Computed values

Ba2P (Fm-3m) by rev-vdW-DF2 -> compression modulus 32 GPa
ordered Sc0.5In0.5N (R-3m), +1.5% (0001) biaxial strain by TASK -> theoretical band-gap energy 2.04 eV